Computed values

Formula & Symmetry & System & Functional & Remark & Hole mass (harmonic mean over directions) [m_e] \\
\hline
ordered Ga₀.₇₅Al₀.₂₅N & No. 156 & +1% (0001) biaxial strain, out-of-plane dimension fixed & PBEsol & - & 0.482 \\
HfZr₂MoO₈ & No. 25 & - & PBEsol & - & 2.288 \\
HfCl4 & P2/c & - & PBE & doubtful & 1.883 \\
ordered GaSe₀.₅S₀.₅ & No. 156 & P = 4.5 GPa & PBE+D3(BJ) & - & 0.267 \\
ZnGeTi₂O₆ & No. 146 & -3% (0001) biaxial strain, out-of-plane dimension fixed & mBJ & - & 2.541 \\
SnCdSe₂ & - & isolated sheet & r2SCAN & - & 0.663 \\
ordered Ge₀.₂₅Si₀.₇₅ & No. 8 & +1.5% uniaxial strain parallel to [100] & PBE & - & 0.181 \\
anatase-type ZrO₂ & No. 141 & - & vdW-DF2 & - & 1.978 \\